Task: estimate the ωB97M-V//ωB97X-D3(BJ) result for gaseous Sn(allyl)Cl3 (name: (allyl)trichlorotin).
Answer: Cl 3p AO contribution to the excess-electron MO (fragmented anion) 40 %, Sn 5s AO contribution to the excess-electron MO (fragmented anion) 30 %, Sn 5p AO contribution to the excess-electron MO (fragmented anion) 20 %, C 2p AO contribution to the excess-electron MO (fragmented anion) 8 % and r_rms of the excess-electron orbital (fragmented anion) 2.4 Å